Q: What does TASK on r2SCAN geometries give for α-Ga2O3 (R-3c) with Mo on 6.25% of the Ga sites (2.6×10²¹ cm⁻³) (periodic array of neutral dopants, at the undoped r2SCAN lattice, no spin-orbit coupling) (remark: not checked against measurements)?
A: The theoretical centroid of the majority-spin Mo d-derived in-gap level, measured from the valence band maximum is 3.01 eV, the theoretical majority-spin in-gap Mo d level, bottom relative to E_VBM is 2.95 eV, the theoretical majority-spin Mo d gap-level top, E − E_VBM is 3.12 eV, the occupancy of the majority-spin Mo d-like gap state is 100 % and the share on Mo of the majority-spin Mo d level in the gap is 79 %.

Q: What does RPBE//rev-vdW-DF2 give for the splitting of surface-bound CH3CH(CH3)NCH2 into surface-bound CH3CH(CH3)NCH and one hydrogen adatom on the nickel/silicon-terminated (010) face of NiSi (b the shortest axis, c the longest)?
A: The activation energy from the adsorbed reactant is 1.08 eV and the ETS relative to the gas-phase reactant is -0.27 eV.

Q: What does HSE06 give for the Cl adatom on freestanding monolayer 2H-WS2 under 4% biaxial tensile strain (remark: such sites, shapes and spins missed their lab check)?
A: The height of the Cl atom above the outermost atomic plane (q = 0) is 2.45 angstrom, the Cl Bader charge, charge state 0 is -0.32 e, the net spin polarization N_↑ − N_↓ in the -1 charge state is 0.0 μB, the nearest-neighbor Cl–S distance in charge state -1 is 3.06 angstrom, the height of the Cl atom above the outermost atomic plane (q = -1) is 2.42 angstrom and the Cl Bader charge, charge state -1 is -0.73 e.

Task: estimate the PBEsol + non-self-consistent spin-orbit coupling on rescaled r2SCAN geometries result for a free-standing 1.66 nm thick (101) film of IrSi (Pnma) (24 atomic layers, both faces Ir-terminated and cut 0.21 Å above the next Si layer) (remark: functionals differ widely on its moments).
Answer: N(EF) 0.492 states/(eV atom)